DFT-PBE gives a freestanding sheet of HfWTe4 (biaxially strained in plane by +0.5%) a nearest-neighbor distance averaged over all atoms of 2.794 Å, a vertical distance between the top and bottom atoms of 3.857 Å, a shortest bond length from W to its first coordination sphere of 2.775 Å and a longest W bond length in the first coordination shell of 2.794 Å.
DFT-PBEsol predicts that GeZr2TiO8 (I-4, #82) (constrained to the HfZr2TiO8 lattice) has a nearest-neighbor distance averaged over all atoms of 1.889 Å and a mean distance d_avg of the 4 nearest atoms from the Ge site of 1.792 Å.
DFT (LDA) gives NbZrN2 (I4_1/amd, #141) (+3% equibiaxial strain in (001), other strain components zero) a nearest-neighbor distance averaged over all atoms of 2.210 Å, a shortest bond length from Nb to its first coordination sphere of 2.201 Å and a longest Nb bond length in the first coordination shell of 2.289 Å.
DFT-PBE gives CdCrF4 (I4/mcm) (+4.5% shear strain between [110] and [001]) a nearest-neighbor distance averaged over all atoms of 2.042 Å, a shortest bond length from Cr to its first coordination sphere of 1.964 Å and a longest Cr bond length in the first coordination shell of 2.005 Å.
DFT-PBEsol predicts that Al2BiLaO6 (R32, #155) (+2.25% shear deformation between [1-100] and [0001]) (remark: doubtful: the cells may differ in a second way, such as a distortion that only some of them made, so their differences needn't come from the stated change) has a nearest-neighbor distance averaged over all atoms of 1.999 Å.
DFT-PBEsol predicts that thortveitite-type In2Ge2O7 (C2/m) (+1% uniaxial strain along [001], other dimensions held) has a nearest-neighbor distance averaged over all atoms of 1.827 Å, a shortest bond length from In to its first coordination sphere of 2.129 Å and a longest In bond length in the first coordination shell of 2.221 Å.
DFT-PBEsol gives InAlAsBi (Pmm2, #25) (-3% equibiaxial strain in (100), other strain components zero) a nearest-neighbor distance averaged over all atoms of 2.559 Å, a shortest bond length from As to its first coordination sphere of 2.488 Å and a longest As bond length in the first coordination shell of 2.611 Å.
DFT-r2SCAN predicts that ordered Ta0.5Nb0.5C (Pm, #6) (constrained to the TaNbN2 lattice) has a nearest-neighbor distance averaged over all atoms of 2.121 Å and a mean distance d_avg of the 5 nearest atoms from the C site of 2.161 Å.